Computed values

crystal	case	functional	remark	result
single Cd adatom on a free-standing pristine hexagonal SiO2 bilayer	transition-state structure for through-plane migration across the sheet	r2SCAN+rVV10	-	d⊥ from the sheet mid-plane 2.14 Å; Bader charge on the Cd atom 0.16 e; Hirshfeld magnetic moment of Cd 0.00 Bohr magnetons; net magnetic moment (spin) 0 Bohr magnetons; shortest Cd–O interatomic distance 2.74 Å; shortest Cd–Si interatomic distance 3.12 Å
one Au atom on free-standing pristine hexagonal bilayer SiO2	at the transition state for passing through	r2SCAN+rVV10	-	d⊥ from the sheet mid-plane 2.36 Å; Bader charge on the Au atom -0.02 e; Hirshfeld magnetic moment of Au 0.61 Bohr magnetons; net magnetic moment (spin) 1 Bohr magnetons; shortest Au–O interatomic distance 2.74 Å; shortest Au–Si interatomic distance 3.15 Å
lone Ag atom on a substrate-free pristine GaS single layer	relaxed adsorption geometry	r2SCAN+rVV10	this method missed its lab check	d⊥ from the sheet mid-plane 4.24 Å
one Sb atom on substrate-free graphene with a hexagonal six-atom vacancy whose 6 undercoordinated edge atoms are exchanged for O	transition-state structure for through-plane migration across the sheet	r2SCAN+rVV10	-	d⊥ from the sheet mid-plane 2.41 Å; Bader charge on the Sb atom 0.48 e; Hirshfeld magnetic moment of Sb 1.52 Bohr magnetons; net magnetic moment (spin) 1 Bohr magnetons; shortest Sb–C interatomic distance 2.14 Å; deformation energy of the sheet 3.06 eV
one Hf atom on free-standing monolayer h-BN with a four-atom hole (one B and its three neighbours)	where it lands	r2SCAN+rVV10	this method missed its lab check	d⊥ from the sheet mid-plane 0.00 Å
one Hf atom on suspended graphene with a tetravacancy of one C and its three nearest neighbours, mono-H-terminated at all 6 rim atoms	transition-state structure for through-plane migration across the sheet	r2SCAN+rVV10	-	d⊥ from the sheet mid-plane 0.02 Å; Bader charge on the Hf atom 1.49 e; Hirshfeld magnetic moment of Hf 0.17 Bohr magnetons; net magnetic moment (spin) 0 Bohr magnetons; shortest Hf–H interatomic distance 2.07 Å; shortest Hf–C interatomic distance 2.14 Å
one Rh atom on free-standing graphene with a divacancy whose 4 rim atoms are replaced by O	where it lands	r2SCAN+rVV10	this method missed its lab check	d⊥ from the sheet mid-plane 1.83 Å
single C atom on a freestanding h-BN monolayer with one B vacancy	at the landing position	r2SCAN+rVV10	-	absolute height relative to the sheet midplane 0.22 Å; C Bader charge 1.24 e; magnetic moment in the PAW sphere of C 0.40 μB; distance from the guest C to the nearest N atom in the sheet 1.42 Å; displacement of the most displaced sheet atom 0.40 Å; net spin moment 1 Bohr magnetons